DFT results

formula	symmetry	functional	remark	volume [Å³ per atom]
VGa2Al8	P-1	PBEsol	-	15.7
AgInSeTe	#9	HSE06	-	31.1
La2AgGa2	#127	PBEsol	-	23.8
La2Al4Sn3Si	Amm2	PET-OMat-S (machine-learned potential)	doubtful: it relaxed to a cell whose proportions differ from the given one's by over 8%	24.0